First-principles data

In4 S1 Se2 Te1 in P3m1, no. 156 was studied in MACE-MPA-0+D3(BJ) (machine-learned potential), where its GH equals 12.19 GPa, its VRH Young's modulus equals 31.51 GPa, its single-crystal elastic constant C11 equals 57.20 GPa, its single-crystal elastic constant C12 equals 21.96 GPa, its single-crystal elastic constant C13 equals 11.67 GPa and its single-crystal elastic constant C33 equals 34.03 GPa. Within r²SCAN+rVV10, C1 N3 Ta1 V2 W1 in P3m1, no. 156 (remark: doubtful: it includes the strain energy of another functional's geometry) is found to have a formation energy of -0.83 eV per atom. Within TPSS, C8 Si7 Zr1 in Pm, no. 6 (remark: doubtful) is found to have a me* of 0.47 m_0. Within LDA, Al1 Mo3 Nb3 Rh1 in Pmm2, no. 25 is found to have a density of states within about 0.2 eV of the Fermi energy of 1.177 states/eV per atom.